Calculations on TiLiF<sub>5</sub> in C2/c, no. 15 with hybrid DFT (HSE06) yield a calculated minimum direct energy gap of 6.41 eV and a calculated electronic band gap E<sub>g</sub> with SOC included of 6.37 eV.

Calculations on TiCrAgS<sub>4</sub> in P2, no. 3 with hybrid DFT (HSE06) yield a calculated minimum direct energy gap of 1.19 eV.